Simulation summary

When MgCd2Zn2S5 (#160) (at 4 GPa) is calculated with PBE, the mean electron mass is 0.18 m_e.